{"formula": "trigonal Hf₆C₂O", "sg": "#162", "xc": "GGA-PBEsol", "calculated band gap [eV]": 0.00}
{"formula": "cubic IrCu₃Y₄", "sg": "#229", "xc": "PET-OMAD-S (machine-learned potential)", "polycrystalline shear wave velocity [km s⁻¹]": 2.241, "Debye temperature from elastic constants [K]": 275.8}
{"formula": "ScZr2Zn", "sg": "I-4m2", "xc": "vdW-DF", "near-Fermi-level density of states (DOS, window half-width ≈ 0.2 eV) [states/eV per atom]": 1.149, "average electron speed at the Fermi level [10⁵ m/s]": 2.531}
{"formula": "tetragonal ZrK₂Br₅I", "sg": "#107", "xc": "PET-MAD-S 1.6 (machine-learned potential)", "formation energy [eV/atom]": -1.88}
{"formula": "tetragonal Au₂MgCaBa", "sg": "#119", "xc": "HSE", "near-Fermi-level density of states (DOS, window half-width ≈ 0.2 eV) [states/eV per atom]": 0.528}
{"formula": "monoclinic CuRhIr₃", "sg": "#8", "xc": "PBEsol+DMFT", "highest long-lived on-site d-electron moment in the paramagnetic (PM) phase [Bohr magnetons]": 0.068, "maximum equal-time d-shell moment [Bohr magnetons]": 1.260, "quasiparticle mass renormalisation": 1.034}
{"formula": "SrZnWO5", "sg": "C2/c", "xc": "r2SCAN+D3(BJ)-ATM", "atomic volume [A^3/atom]": 13.5}
{"formula": "hexagonal ZnPtMg₄Ge₂", "sg": "#187", "xc": "HSE", "calculated band gap [eV]": 0.00}
{"formula": "Fe6Ir2RhAu3", "sg": "C2/m", "xc": "HSE", "near-Fermi-level density of states (DOS, window half-width ≈ 0.4 eV) [states/eV per atom]": 0.261, "DOS spin polarization near EF [%]": -41.35, "largest local spin magnetic moment μ_spin [Bohr magnetons]": 3.557, "ΔH_mix relative to Fe₂RhAu (P4/mmm) and Fe₂IrAu (P4/mmm) [meV per atom]": -29.36}
{"formula": "trigonal Mo₂ScInO₈", "sg": "#164", "xc": "PET-MAD-S 1.6 (machine-learned potential)", "remark": "without LO-TO splitting", "ω_max(Γ) [cm⁻¹]": 943}
{"formula": "orthorhombic CuCsS", "sg": "#63", "case": "uniaxial strain ∥ [010]: +2.4%", "xc": "r²SCAN", "lowest optical phonon frequency at Γ (imaginary shown as negative) [cm⁻¹]": 34.67, "mean electronic dielectric constant ε∞": 3.889, "directionally averaged long-wavelength refractive index": 1.972}
{"formula": "hexagonal In₂Ni₃Ca", "sg": "#191", "xc": "r²SCAN", "atomic volume [A^3/atom]": 17.6}
{"formula": "monoclinic Mg₂Si₂PSbAs₂", "sg": "#5", "xc": "SevenNet-l3i5 (machine-learned potential)", "Voigt–Reuss–Hill shear modulus [GPa]": 19.03, "E_VRH [GPa]": 51.28, "ω_max(Γ) of the simulation cell [cm⁻¹]": 421.1, "ΔH_mix relative to Mg₂Si₂PAs₃ (C2) and Mg₂Si₂PSb₃ (C2) [meV per atom]": 12.51, "ν (Hill average)": 0.347, "longitudinal sound velocity vl (polycrystalline) [km s⁻¹]": 4.883}
{"formula": "trigonal Zr₆N₂O", "sg": "#162", "xc": "r²SCAN", "formation energy [eV/atom]": -1.54}
{"formula": "rhombohedral AlInPAs", "sg": "#160", "case": "biaxially strained by +3% in the (0001) plane", "xc": "r²SCAN", "atomic volume [A^3/atom]": 25.3}
{"formula": "triclinic ZnAsSe₂S", "sg": "#2", "case": "fixed ZnPSe₂S cell", "xc": "DD-RSH-CAM", "calculated band gap [eV]": 2.11}
{"formula": "β-molybdenum digermanide", "case": "+4.5% [001]/[100] shear strain", "xc": "HSE", "lowest optical phonon frequency at Γ (imaginary shown as negative) [cm⁻¹]": 175.3}
{"formula": "Er3InO", "sg": "Pm-3m", "case": "on the lattice of Sc3InO", "xc": "r²SCAN", "magnetic moment [Bohr magnetons per atom]": 1.62}
{"formula": "Cd2LaZn3", "sg": "P6/mmm", "xc": "LDA", "atomic volume [A^3/atom]": 19.1}
{"formula": "2H-WTe2", "sg": "P63/mmc", "case": "+1% uniaxial strain along [0001]", "xc": "r2SCAN+rVV10", "avg. transverse strain εT [%]": -0.062}
{"formula": "tetragonal Mo₇Ta", "sg": "#139", "xc": "GGA-PBEsol", "atomic volume [A^3/atom]": 15.6}
{"formula": "RhNi3Zn4", "sg": "P4/mmm", "xc": "r²SCAN", "lowest optical phonon frequency at Γ (imaginary shown as negative) [cm⁻¹]": 77.27}
{"formula": "hexagonal Ni₂ScSi", "sg": "#194", "xc": "GGA-PBEsol", "formation energy [eV/atom]": -0.80}
{"formula": "rhombohedral InCs₃Cl₆", "sg": "#148", "xc": "PET-OMAD-S (machine-learned potential)", "atomic volume [A^3/atom]": 36.0}